Calculated properties

CoAl3 in P63/mmc
functional: DFT (LDA)
density of states N(E) averaged over approximately EF ± 0.2 eV: 0.198 states/eV per atom

Cs₂TeCl₄I₂ in I4/mmm, under 1.5 GPa
functional: DFT-PBEsol
static εr: 9.4

Pt₃Au₂ in R3̄m
functional: EAM (force field)
lowest zone-center optical phonon frequency (negative if imaginary): 38.53 1/cm

Ag₂GeTe₃ in Cm
functional: DFT-HSE06
computed band-gap energy: 0.00 eV
lab value: Ag2GeTe3 (phase not stated): band gap = 0.25 eV (electrical)

Mg₃Sc₄Ru in P4/mmm
functional: DFT-HSE06
remark: without LO-TO splitting
highest phonon wavenumber at q = 0 (without LO–TO splitting): 309 1/cm

KNa₂POS₃ in Cm, (001)-plane biaxial strain: +1.5%
functional: DFT-PBEsol
remark: without LO-TO splitting
highest phonon wavenumber at q = 0 (without LO–TO splitting): 999 1/cm

Pb3HgSn2S6 in C2/m
functional: MS1
remark: doubtful: it includes the strain energy of another functional's geometry
ΔEf: -0.34 eV per atom

ZrGe in Cm, under 3 GPa
functional: DFT-PBEsol
density of states N(E) averaged over approximately EF ± 0.2 eV: 0.527 states/eV per atom

Y6C3Se2S in C2/m, at 3 GPa
functional: DFT-r2SCAN
lowest zone-center optical phonon frequency (negative if imaginary): 129.1 1/cm

Ti₃N₄ in Pnma
functional: DFT-r2SCAN
atomic volume: 10.0 Å3/atom

Mg₂AlGa₃O₈ in R3̄m
functional: HSE06+BSE
refractive index n at 589 nm with electron-hole interaction: 1.866

Cs2MoOBr5 in I4mm, on the lattice of Cs2MoOCl5
functional: DFT-r2SCAN
lowest zone-center optical phonon frequency (negative if imaginary): 16.27 1/cm

YCuMnGe2 in I-4m2, -1.5% uniaxial strain along [110]
functional: DFT-PBEsol
computed band-gap energy: 0.00 eV

chalcopyrite ZnSiP₂
functional: DFT (LDA)
atomic volume: 18.3 Å3/atom

Sc₂InAlN₄ in P4mm
functional: mBJ
computed minimum direct band gap: 1.369 eV

Mg₂PtSi in P6₃/mmc
functional: DFT-r2SCAN
density of states N(E) averaged over approximately EF ± 0.2 eV: 0.225 states/eV per atom

A15 Cr₃Ge, (111)-plane biaxial strain: -3%
functional: CHGNet 0.3.0 (machine-learned potential)
remark: without LO-TO splitting
highest phonon wavenumber at q = 0 (without LO–TO splitting): 205 1/cm

InAsO₄ in Cmmm
functional: AFQMC
atomisation energy per atom: 4.258 eV per atom

SbTe₂Se₃ in Pm
functional: r2SCAN+SOC
density of states N(E) averaged over approximately EF ± 0.4 eV: 0.415 states/eV per atom

GaGeTe in C2/m
functional: vdW-DF
atomic volume: 31.9 Å3/atom

MoCoRh₅Ga in Pmmm
functional: DFT-PBEsol
polycrystalline longitudinal elastic wave velocity vl: 6.277 km/s
S-wave velocity of the polycrystalline material: 3.455 km/s
θD from elastic constants: 484.3 K

Li₂ScBS₄ in I4̄, at the lattice parameters of Li₂AlBS₄
functional: HSE06+BSE
binding energy Eb of the lowest-energy direct exciton: 0.574 eV
E_opt (first bright exciton): 3.198 eV
refractive index n at 589 nm with electron-hole interaction: 2.508

Al₄AsTe₃ in I4/mmm
functional: DFT-HSE06
remark: without LO-TO splitting
highest phonon wavenumber at q = 0 (without LO–TO splitting): 226 1/cm

IrPt4 in I4/m
functional: HSEsol
density of states N(E) averaged over approximately EF ± 0.4 eV: 0.987 states/eV per atom